Computed values

According to DFT (r2SCAN), Rb12IClBr10 (space group C2/m) has a mixing enthalpy with respect to C2/m Rb6ClBr5 and C2/m Rb6IBr5 of -0.254 meV per atom.